First-principles data

Ba<sub>4</sub>PI<sub>4</sub>Br (space group C2/m), under biaxial strain of -1.6% in the (100) plane
functional: revPBE0
computed smallest direct gap: 3.123 eV

cadmium orthosilicate (Cd<sub>2</sub>SiO<sub>4</sub>) (space group I4/mmm)
functional: HISS
computed smallest direct gap: 4.923 eV

Te2O2I7F (space group P1)
functional: DFT-LDA
computed smallest direct gap: 1.178 eV

ilmenite magnesium titanate, uniaxial ε_[0001] = -4.5%, ε<sub>⊥</sub> = 0
functional: MS1
computed smallest direct gap: 4.107 eV
measured: unstrained MgTiO3 (geikielite, R-3): band gap = 3.7 eV